First-principles data

freestanding ZrO2 membrane with (001) faces and 6 cation layers, derived from the tetragonal P42/nmc polymorph, 1 O removed from each face of the 26 Å² slab cell with 2 Cl added for each one, indexed using cell edges of 3.6, 3.6 and 5.2 Å by r²SCAN+rVV10 (remark: not checked against measurements; it may have no barrier to the lower form; only metastable) -> mean bond length of Cl bound to 2 cations (at the surface) 2.63 Å, mean Bader charge of Cl bound to 2 cations (at the surface) -0.65 e, mean bond length of O bound to 2 cations (at the surface) 1.88 Å, mean Bader charge of O bound to 2 cations (at the surface) -1.12 e, mean bond length of O bound to 4 cations (at the surface) 2.21 Å, mean Bader charge of O bound to 4 cations (at the surface) -1.35 e